DFT results

Formula & System & Functional & d(C–Zr) of the new bond in the product [angstrom] \\
\hline
ZrF₄(100) in the β phase & ligand transfer F* + Ga(CH3)3 → CH3* + GaF(CH3)2, which hands CH3 to a top Zr atom (originally bonded to 6 F), lateral cell area of 1.54 nm² & r2SCAN+rVV10 & 2.17 \\